Calculated properties

1. alpha-Ti2O3: LDA average DOS within approximately ±0.4 eV of the Fermi level 0.501 states/eV per atom
2. Ti12In2GaSn intermetallic [P-6m2, hexagonal]: PW91 average DOS within approximately ±0.4 eV of the Fermi level 1.133 states/eV per atom
3. hafnium cobalt nickel silicide (HfCoNiSi2) [C2/m, monoclinic], Al replacing Si (next to 3 Co, 1 Ni and 1 Si), 1 out of 12: r²SCAN average DOS within approximately ±0.4 eV of the Fermi level 0.589 states/eV per atom
4. Pt5Al3 intermetallic [Pbam, orthorhombic], Ge replacing Al (next to 4 Al and 8 Pt), 1 out of 12: PBE average DOS within approximately ±0.4 eV of the Fermi level 0.310 states/eV per atom